First-principles data

| formula | system | theory | remark | ΔE_vac vs. the unmodified surface (referenced to the potential deep in the slab) [eV] |
|---|---|---|---|---|
| Ge(110) with a full top-site H termination (one H per top Ge atom) after adsorbing 4.4 HCl per nm² | 1.36 nm² surface cell | HSE06//r2SCAN+rVV10 | a rebuilt layer, which a real surface needn't reach; r2SCAN+rVV10 missed its lab check on level shifts | 1.02 |
| initially bare diamond(100), with symmetric dimers (2×1), after adsorbing 11.9 HF per nm² | 1.01 nm² surface cell | HSE06//r2SCAN+rVV10 | r2SCAN+rVV10 missed its lab check on level shifts; r2SCAN+rVV10's magnetism here may be an artefact | 0.28 |
| hydroxylated monoclinic ZrO2(001) with 7.5×10¹⁴ bridging OH/cm², after adsorbing 1.9×10¹⁴ HF/cm² | 1.07 nm² surface cell | HSE06//r2SCAN+rVV10 | - | -0.11 |
| F-terminated α-cristobalite SiO2(101) surface (4.9 F/nm²) after replacement of 1.8 O atoms per nm² with 2 F each | 1.63 nm² surface cell | rev-vdW-DF2//r2SCAN+rVV10 | - | 0.08 |
| AlN(10-10) terminated by one OH per top Al and one H per top N, after OH→Br substitution of 2.2 per nm² | 0.93 nm² surface cell | rev-vdW-DF2//r2SCAN+rVV10 | the starting surface has a lower form | 0.60 |
| 4H-SiC(0001), with one H on each top Si atom, after replacing 9.2 H per nm² by Cl | 0.98 nm² cell | rev-vdW-DF2//r2SCAN+rVV10 | a rebuilt layer, which a real surface needn't reach; on the hexagonally stacked one of this polytype's two terraces; r2SCAN+rVV10 missed its lab check on level shifts | 0.57 |
| initially bare GaN(10-10), after replacing 2 N by 3 O at 2.0 places per nm² | 0.99 nm² surface cell | r2SCAN+rVV10 | - | 0.94 |
| initially bare amorphous Al2O3, after replacing 7.2 O per nm² by S | 1.11 nm² cell | rev-vdW-DF2//r2SCAN+rVV10 | a rebuilt layer, which a real surface needn't reach; one patch of a glass that a learned potential made | 0.96 |
| initially bare hexagonal La2O3(0001), after replacing 0.8 O per nm² by 2 Cl each | 1.20 nm² cell | rev-vdW-DF2//r2SCAN+rVV10 | - | 0.62 |